Calculated properties

| compound | system | theory | remark | C_Q(¹⁷O) [MHz] |
|---|---|---|---|---|
| non-crystalline InGaZnO₄ formed by cooling at 270 kelvin per picosecond | O atom (bonded to 2 Ga and 2 Zn; 2.70 Å from the defect) at an O vacancy (charge 0; the missing O was bonded to 1 In and 3 Zn; nearest metals In at 1.4 Å, Zn at 1.7 Å, Zn at 2.1 Å, Zn at 2.4 Å and Ga at 3.7 Å) | HSE06 on r2SCAN geometries | such values missed their lab check; a learned potential made the glass | -2.68 |